First-principles data

compound & case & functional & remark & result \\
\hline
acid dissociation [Zn(C$_4$H$_4$O$_6$)(H$_2$O)$_5$] ⇌ [Zn(C$_4$H$_4$O$_6$)(OH)(H$_2$O)$_3$]⁻ + H$_2$O + H⁺ in aqueous solution & ligand, in any protonation state: L-tartrate & PBE0-D3(BJ)/SMD//B3LYP-D4 with no outer waters and a literature proton hydration energy & the same calculation in ωB97M-V/SMD missed its lab check; the method's mean absolute error on like measurements is 4.1 log units & −log K$_a$ at 25 °C 12.3 \\
aqueous equilibrium [Ce(NH3)(H2O)8]⁴⁺ ⇌ [Ce(NH3)(OH)(H2O)7]³⁺ + H⁺ & - & PBE0-D3(BJ)/SMD//B3LYP-D4 with no outer waters and a literature proton hydration energy & the same calculation in ωB97M-V/SMD missed its lab check; the method's mean absolute error on like measurements is 4.1 log units & −log K$_a$ at 25 °C -7.1 \\
loss of H⁺ and 2 H$_2$O from [CuF$_2$(H$_2$O)$_4$] to form [CuF$_2$(OH)(H$_2$O)]⁻ in water & - & PBE0-D3(BJ)/SMD//B3LYP-D4 with no outer waters and a literature proton hydration energy & the same calculation in ωB97M-V/SMD missed its lab check; the method's mean absolute error on like measurements is 4.1 log units & −log K$_a$ at 25 °C 9.6 \\
the aqueous equilibrium [Y(H2O)8]³⁺ ⇌ [Y(OH)(H2O)7]²⁺ + H⁺ & - & ωB97M-V/SMD//B3LYP-D4 with no outer waters and a literature proton hydration energy & this method missed its lab check; the method's mean absolute error on like measurements is 4.1 log units & −log K$_a$ at 25 °C 6.8; Δ$_r$G⦵(25 °C) 38.9 kJ mol⁻¹ \\
reaction [Hf(C$_2$H$_3$O$_2$)(OH)$_3$(H$_2$O)$_2$](aq) ⇌ [Hf(C$_2$H$_3$O$_2$)(OH)$_4$(H$_2$O)]⁻(aq) + H⁺(aq) & ligand, in any protonation state: acetate & r²SCAN-D4/SMD//B3LYP-D4 with no outer waters and a literature proton hydration energy & the same calculation in ωB97M-V/SMD missed its lab check; the method's mean absolute error on like measurements is 4.0 log units & −log K$_a$ at 25 °C 7.5 \\
the aqueous equilibrium [Hf(H2O)8]⁴⁺ ⇌ [Hf(OH)(H2O)7]³⁺ + H⁺ & - & ωB97M-V/SMD//B3LYP-D4 with 12 explicit outer waters plus a DLPNO-CCSD(T) correction found without them & the same calculation in ωB97M-V/SMD missed its lab check; the method's mean absolute error on like measurements is 1.9 log units & −log K$_a$ at 25 °C 0.1 \\
the aqueous equilibrium [MnF(H2O)5]²⁺ ⇌ [MnF(OH)(H2O)4]⁺ + H⁺ & - & ωB97M-V/SMD//B3LYP-D4 with 12 explicit outer waters & this method missed its lab check; the method's mean absolute error on like measurements is 1.6 log units & −log K$_a$ at 25 °C -0.5; Δ$_r$G⦵(25 °C) -2.6 kJ mol⁻¹ \\
H⁺ release from HNCS forming NCS⁻ in aqueous medium & ligand, in any protonation state: thiocyanate & r²SCAN-D4/SMD//B3LYP-D4 with no outer waters and a literature proton hydration energy & the same calculation in ωB97M-V/SMD missed its lab check; the method's mean absolute error on like measurements is 3.4 log units & −log K$_a$ at 25 °C 3.0 \\
the aqueous equilibrium [Cd(C3H4N2)(H2O)5]²⁺ ⇌ [Cd(C3H3N2)(H2O)5]⁺ + H⁺ & ligand, in any protonation state: pyrazole & PBE0-D3(BJ)/SMD//B3LYP-D4 with 12 explicit outer waters & the same calculation in ωB97M-V/SMD missed its lab check; the method's mean absolute error on like measurements is 2.2 log units & −log K$_a$ at 25 °C 9.3 \\
dissociation of aqueous [Ce(C$_6$H$_5$O$_2$)(H$_2$O)$_7$]²⁺ into [Ce(C$_6$H$_4$O$_2$)(H$_2$O)$_7$]⁺ and H⁺ & ligand, in any protonation state: catecholate & r²SCAN-D4/SMD//B3LYP-D4 with no outer waters and a literature proton hydration energy & the same calculation in ωB97M-V/SMD missed its lab check; the method's mean absolute error on like measurements is 4.0 log units; Ce's f orbital was held fixed, which can move it by several kJ/mol & −log K$_a$ at 25 °C 6.3 \\
H⁺ release from [Fe(NH$_2$OH)(H$_2$O)$_5$]³⁺ to form [Fe(NH$_2$O)(H$_2$O)$_5$]²⁺ in aqueous solution & ligand, in any protonation state: hydroxylamine & LC-ωPBE-D3(BJ)/SMD//B3LYP-D4 with no outer waters and a literature proton hydration energy & the same calculation in ωB97M-V/SMD missed its lab check; the method's mean absolute error on like measurements is 4.1 log units; a ligand is largely a radical, so the oxidation state is only formal & −log K$_a$ at 25 °C -12.5 \\
the aqueous equilibrium C6H11N3O2²⁺ ⇌ C6H10N3O2⁺ + H⁺ & ligand, in any protonation state: L-histidinate & PBE0-D3(BJ)/SMD//B3LYP-D4 with 12 explicit outer waters & the method's mean absolute error on like measurements is 1.6 log units & −log K$_a$ at 25 °C 0.6 \\